DFT results

GGA-PBEsol predicts that Ba₄SrCaO₆ (space group C2/m, No. 12) has a formation energy referenced to the C2/m phases of Sr₅CaO₆ and Ba₅CaO₆ of 9.480 meV per atom.